Compound, System, Functional, Remark, Result
"O₂/a-Al₂O₃, clean amorphous surface", "molecular adsorption, coverage 0.90 nm⁻²", r2SCAN+rVV10, "one small patch, and a learned potential made the glass", surface deformation energy 0.05 eV; deformation energy of the adsorbate 0.00 eV; interaction energy between the distorted adsorbate and distorted surface -0.31 eV; E_c^nl contribution to E_ads -0.08 eV; ΔE_ZPE on adsorption 0.03 eV; ω_max of the adsorbate (harmonic) 1572 cm^-1
CoCp(CO)2 adsorbed on bare TiN(100), "molecular adsorption, coverage 0.86 nm⁻²", r2SCAN+rVV10, "partly dissociated, with a bond stretched by over 18%", surface deformation energy 0.70 eV; deformation energy of the adsorbate 4.74 eV; interaction energy between the distorted adsorbate and distorted surface -7.62 eV
NH₂ adsorbed on fluorinated hexagonal La₂O₃(0001) with 15.0 F per nm², "molecular adsorption, coverage 0.83 nm⁻²", r2SCAN+rVV10, "one of several forms of this termination; the surface is metastable, as it has a lower form", surface deformation energy 0.05 eV; deformation energy of the adsorbate 0.02 eV; interaction energy between the distorted adsorbate and distorted surface -0.82 eV; E_c^nl contribution to E_ads -0.09 eV; ΔE_ZPE on adsorption 0.08 eV; ω_max of the adsorbate (harmonic) 3518 cm^-1
CF₂ on pristine cubic (zinc-blende) ZnS(110), "molecular adsorption, coverage 0.82 nm⁻²", r2SCAN+rVV10, a bond of the surface opens, surface deformation energy 1.36 eV; deformation energy of the adsorbate 0.23 eV; interaction energy between the distorted adsorbate and distorted surface -2.55 eV; E_c^nl contribution to E_ads -0.19 eV; ΔE_ZPE on adsorption 0.08 eV; ω_max of the adsorbate (harmonic) 1015 cm^-1
"Zr(NEtMe)4 adsorbed on Si0.5Ge0.5(100), with OH on each dimer's Si and H on its Ge, on alternate sides of the row", "coverage 0.41 per nm², intact", r2SCAN+rVV10, "one random arrangement of the alloy; at best metastable, as a reacted form is lower in r2SCAN+rVV10", surface deformation energy 0.24 eV; deformation energy of the adsorbate 0.40 eV; interaction energy between the distorted adsorbate and distorted surface -1.73 eV; E_c^nl contribution to E_ads -0.72 eV
SiH2(NHtBu)2 adsorbed on bare bixbyite In2O3(111), "molecular adsorption, coverage 0.56 nm⁻²", r2SCAN+rVV10, "at best metastable, as a reacted form is lower in r2SCAN+rVV10", surface deformation energy 0.88 eV; deformation energy of the adsorbate 3.75 eV; interaction energy between the distorted adsorbate and distorted surface -6.69 eV; E_c^nl contribution to E_ads -0.86 eV
MoF₆ on an initially clean (110) surface of InP, "molecular adsorption, coverage 0.68 nm⁻²", r2SCAN+rVV10, -, surface deformation energy 0.37 eV; deformation energy of the adsorbate 1.46 eV; interaction energy between the distorted adsorbate and distorted surface -2.95 eV; E_c^nl contribution to E_ads -0.35 eV
Hf(NEtMe)4 adsorbed on bare In0.5Ga0.5As(110), "molecular adsorption, coverage 0.51 nm⁻²", r2SCAN+rVV10, the alloy is an ordered stand-in, surface deformation energy 0.70 eV; deformation energy of the adsorbate 1.76 eV; interaction energy between the distorted adsorbate and distorted surface -4.29 eV; E_c^nl contribution to E_ads -1.01 eV
"MeOH adsorbed on hydroxylated MgO(111), with 13.1 bridging OH per nm²", "coverage 1.09 per nm², intact", r2SCAN+rVV10, -, surface deformation energy 0.19 eV; deformation energy of the adsorbate 0.03 eV; interaction energy between the distorted adsorbate and distorted surface -0.81 eV; E_c^nl contribution to E_ads -0.14 eV; ΔE_ZPE on adsorption 0.04 eV; ω_max of the adsorbate (harmonic) 3194 cm^-1
CO adsorbed on α-cristobalite SiO₂(101) with 4.9 Si-H per nm², "molecular adsorption, coverage 0.61 nm⁻²", r2SCAN+rVV10, -, surface deformation energy 0.00 eV; deformation energy of the adsorbate 0.00 eV; interaction energy between the distorted adsorbate and distorted surface -0.14 eV; E_c^nl contribution to E_ads -0.09 eV; ΔE_ZPE on adsorption 0.02 eV; ω_max of the adsorbate (harmonic) 2190 cm^-1
"CF2 adsorbed on Ge(111), with one H on each top Ge atom", "coverage 0.80 per nm², intact", r2SCAN+rVV10, "at best metastable, as a reacted form is lower in r2SCAN+rVV10", surface deformation energy 0.46 eV; deformation energy of the adsorbate 0.05 eV; interaction energy between the distorted adsorbate and distorted surface -0.79 eV; E_c^nl contribution to E_ads -0.13 eV; ΔE_ZPE on adsorption 0.06 eV; ω_max of the adsorbate (harmonic) 1160 cm^-1
CoCp2 adsorbed on bare GaAs(110), "coverage 0.74 per nm², intact", r2SCAN+rVV10, -, surface deformation energy 0.22 eV; deformation energy of the adsorbate 0.21 eV; interaction energy between the distorted adsorbate and distorted surface -1.46 eV; E_c^nl contribution to E_ads -0.44 eV
"HNMe2 adsorbed on AlN(10-10), with one F on each top Al and one H on each top N", "coverage 1.08 per nm², intact", r2SCAN+rVV10, -, surface deformation energy 0.22 eV; deformation energy of the adsorbate 0.01 eV; interaction energy between the distorted adsorbate and distorted surface -1.10 eV; E_c^nl contribution to E_ads -0.26 eV
W(NtBu)2(NMe2)2 adsorbed on bare Ti(0001), "molecular adsorption, coverage 0.64 nm⁻²", r2SCAN+rVV10, "partly dissociated, with a bond stretched by over 18%; the slab's magnetism is unchecked; the slab's magnetism is probably much exaggerated; at best metastable, as a reacted form is lower in r2SCAN+rVV10", surface deformation energy 1.25 eV; deformation energy of the adsorbate 9.21 eV; interaction energy between the distorted adsorbate and distorted surface -15.16 eV; E_c^nl contribution to E_ads -1.54 eV
octafluorocyclobutane adsorbed on bare GaN(10-10), "molecular adsorption, coverage 1.01 nm⁻²", r2SCAN+rVV10, -, surface deformation energy 0.00 eV; deformation energy of the adsorbate 0.02 eV; interaction energy between the distorted adsorbate and distorted surface -0.57 eV; E_c^nl contribution to E_ads -0.33 eV
octafluorocyclobutane adsorbed on bare monoclinic HfO2(001), "molecular adsorption, coverage 0.95 nm⁻²", r2SCAN+rVV10, "the surface is metastable, as it has a lower form; a bond of the surface opens", surface deformation energy 0.21 eV; deformation energy of the adsorbate 0.12 eV; interaction energy between the distorted adsorbate and distorted surface -1.21 eV; E_c^nl contribution to E_ads -0.43 eV
XeF₂ on the pristine bixbyite Y₂O₃ (111) surface, "molecular adsorption, coverage 0.52 nm⁻²", r2SCAN+rVV10, "at best metastable, as a reacted form is lower in r2SCAN+rVV10", surface deformation energy 0.05 eV; deformation energy of the adsorbate 0.01 eV; interaction energy between the distorted adsorbate and distorted surface -0.58 eV; E_c^nl contribution to E_ads -0.19 eV; ΔE_ZPE on adsorption 0.02 eV; ω_max of the adsorbate (harmonic) 518 cm^-1
O₃(ads) on clean Ru(10-10), "molecular adsorption, coverage 1.09 nm⁻²", r2SCAN+rVV10, "at best metastable, as a reacted form is lower in r2SCAN+rVV10", surface deformation energy 0.20 eV; deformation energy of the adsorbate 0.90 eV; interaction energy between the distorted adsorbate and distorted surface -5.30 eV; E_c^nl contribution to E_ads -0.21 eV; ΔE_ZPE on adsorption 0.00 eV; ω_max of the adsorbate (harmonic) 824 cm^-1
"O₂* on clean W₂N(001) (tetragonal, β-Mo₂N prototype)", "molecular adsorption, coverage 0.68 nm⁻²", r2SCAN+rVV10, "the program warned about an electronic state; the surface is metastable, as it has a lower form; at best metastable, as a reacted form is lower in r2SCAN+rVV10", surface deformation energy 0.33 eV; deformation energy of the adsorbate 1.57 eV; interaction energy between the distorted adsorbate and distorted surface -5.72 eV; E_c^nl contribution to E_ads -0.17 eV; ΔE_ZPE on adsorption 0.04 eV; ω_max of the adsorbate (harmonic) 585 cm^-1
BCl₃ on an initially clean (110) surface of GaSb, "molecular adsorption, coverage 0.63 nm⁻²", r2SCAN+rVV10, -, surface deformation energy 0.33 eV; deformation energy of the adsorbate 1.55 eV; interaction energy between the distorted adsorbate and distorted surface -2.64 eV; E_c^nl contribution to E_ads -0.34 eV; ΔE_ZPE on adsorption -0.01 eV; ω_max of the adsorbate (harmonic) 733 cm^-1
ZrCl₄(ads) on clean Au(111), "molecular adsorption, coverage 0.86 nm⁻²", r2SCAN+rVV10, the real surface's reconstruction is left out, surface deformation energy 0.04 eV; deformation energy of the adsorbate 1.61 eV; interaction energy between the distorted adsorbate and distorted surface -2.43 eV; E_c^nl contribution to E_ads -0.66 eV; ΔE_ZPE on adsorption 0.00 eV; ω_max of the adsorbate (harmonic) 395 cm^-1
"EtSH adsorbed on Si(111), with one OH on each top Si atom", "molecular adsorption, coverage 0.87 nm⁻²", r2SCAN+rVV10, an idealized termination, surface deformation energy 0.11 eV; deformation energy of the adsorbate 0.00 eV; interaction energy between the distorted adsorbate and distorted surface -0.67 eV; E_c^nl contribution to E_ads -0.21 eV
hydroxylated wurtzite ZnO(0001) (5.6 bridging OH per nm²) with adsorbed Si₂Cl₆, "molecular adsorption, coverage 0.92 nm⁻²", r2SCAN+rVV10, "the slab has an unscreened polarization field; at best metastable, as a reacted form is lower in r2SCAN+rVV10; a bond of the surface opens", surface deformation energy 1.32 eV; deformation energy of the adsorbate 2.30 eV; interaction energy between the distorted adsorbate and distorted surface -5.81 eV; E_c^nl contribution to E_ads -0.54 eV
"EtSH adsorbed on bare tetragonal SrTiO3(001), TiO2-ended", "molecular adsorption, coverage 0.83 nm⁻²", r2SCAN+rVV10, the real surface's reconstruction is left out, surface deformation energy 0.11 eV; deformation energy of the adsorbate 0.04 eV; interaction energy between the distorted adsorbate and distorted surface -1.20 eV; E_c^nl contribution to E_ads -0.30 eV
Mo(CO)₆(ads) on clean Ta(110), "molecular adsorption, coverage 0.81 nm⁻²", r2SCAN+rVV10, -, surface deformation energy 0.34 eV; deformation energy of the adsorbate 13.54 eV; interaction energy between the distorted adsorbate and distorted surface -24.25 eV; E_c^nl contribution to E_ads -1.16 eV